Simulation summary

crystal & case & functional & remark & result \\
\hline
bare bixbyite In2O3(111) & reaction SiMe3(NMe2) → SiMe3* + NMe2* (dissociative adsorption), 1.78 nm² slab cell & rev-vdW-DF2//r2SCAN+rVV10 & not checked against measurements & E_ads before reaction (negative = bound) -1.12 eV; ΔE_rxn from the separated reactants to the product -1.77 eV; energy of reaction from isolated reactants to product, at the best site identified -1.99 eV \\
dipolar dissociation (DD) channel e⁻ + WFCl → F⁻ + [WCl]⁺ + e⁻ (gas phase) & - & B2GP-PLYP-D3(BJ)//ωB97X-D3(BJ) & not checked against measurements; a ground state's spin is unsure & thermodynamic threshold energy at 0 K 10.64 eV \\